First-principles data

Within SevenNet-l3i5 (machine-learned potential), In2GaAlSb4 (space group R3m) is found to have a single-crystal elastic constant C44 of 12.55 GPa, a νH of 0.320, an empirical-model Hv of 2.210 GPa, a longitudinal sound speed in the polycrystalline material of 3.296 km/s, a shear sound speed (polycrystalline) of 1.697 km/s and a Debye temperature (elastic) of 176.0 K.

Pd2Si (space group P4/nmm) was studied in PET-OMat-S (machine-learned potential), where its single-crystal elastic constant C44 equals 33.08 GPa, its νH equals 0.377, its longitudinal sound speed in the polycrystalline material equals 4.951 km/s, its shear sound speed (polycrystalline) equals 2.199 km/s and its Debye temperature (elastic) equals 300.4 K. In the lab, Pd2Si (P-62m) shows a Debye temperature of 337 K (calorimetric, low-temperature specific heat).

Within MACE-MPA-0 (machine-learned potential), Ni₆Ga₄AlTl (space group I4/mmm) is found to have a single-crystal elastic constant C44 of 47.55 GPa, a νH of 0.401, a longitudinal sound speed in the polycrystalline material of 4.458 km/s, a shear sound speed (polycrystalline) of 1.815 km/s and a Debye temperature (elastic) of 259.6 K.

ordered Mg₀.₅Hg₀.₅S (space group R3̄m) was studied in N12, where its single-crystal elastic constant C44 equals -1.80 GPa.

CdHg₃S₃Se (space group R3m) was studied in GGA-PBEsol, where its single-crystal elastic constant C44 equals 13.53 GPa, its νH equals 0.377, its longitudinal sound speed in the polycrystalline material equals 3.341 km/s, its shear sound speed (polycrystalline) equals 1.487 km/s and its Debye temperature (elastic) equals 168.2 K.

V₃WGa₂C₂ (space group P3m1) was studied in PET-OMat-S (machine-learned potential), where its single-crystal elastic constant C44 equals 141.8 GPa, its νH equals 0.229, its longitudinal sound speed in the polycrystalline material equals 6.277 km/s, its shear sound speed (polycrystalline) equals 3.722 km/s and its Debye temperature (elastic) equals 530.4 K.

Ni2PtCo (space group P4/mmm) was studied in EAM (force field), where its single-crystal elastic constant C44 equals 96.61 GPa, its νH equals 0.359, its longitudinal sound speed in the polycrystalline material equals 4.655 km/s, its shear sound speed (polycrystalline) equals 2.184 km/s and its Debye temperature (elastic) equals 323.5 K.

Mg3BeO4 (space group P63mc) was studied in PET-OMAD-S (machine-learned potential), where its single-crystal elastic constant C44 equals 67.09 GPa, its max. Γ phonon freq. (computed cell) equals 739.1 cm⁻¹, its ΔE_mix vs. P63mc BeO and P63mc MgO equals 56.75 meV per atom, its νH equals 0.317, its longitudinal sound speed in the polycrystalline material equals 8.545 km/s and its shear sound speed (polycrystalline) equals 4.421 km/s.